Computed values

LaMgMnSi2 (I-4m2) was studied in r²SCAN, where its nearest neighbours (Si–Si) equals 2.44 Å, its nearest neighbours (Mg–Si) equals 2.62 Å, its nearest neighbours (Mn–Si) equals 2.62 Å and its nearest neighbours (La–Si) equals 3.25 Å.